| compound | system | method | remark | result |
|---|---|---|---|---|
| bare (001) surface of monoclinic HfO2 | surface Hf atom (bonded to 5 O, and to F of the adsorbate; 0.9 Å below the adsorbate-free surface's top heavy atom) beside intact adsorbed WF6, adsorbed at an areal density of 0.95/nm² | PBEsol ΔSCF on r2SCAN+rVV10 geometries | its lab check passed, but had no case like this; the surface is metastable, as it has a lower form; its calibration, in a metal, may not carry over; at best metastable, as a reacted form is lower; a bond of the surface opens; less sure for a transition metal in a compound | core-level Hf 4f7/2 binding energy (from the vacuum level of the adsorbate-free surface, calibrated to one measured line) 21.90 eV |
| α-cristobalite SiO2(101) with 4.9 single silanols per nm² | reaction O-H* + VO(OiPr)3 → O-V(OH)(OiPr)3* (addition across a double bond), 1.63 nm² cell | rev-vdW-DF2//r2SCAN+rVV10 | not checked against measurements | adsorption energy before reaction (negative if bound) -1.21 eV; reaction energy (from the separated reactants to the product) -0.54 eV; reaction energy (from the separated reactants to the product, at the best site found) -0.87 eV |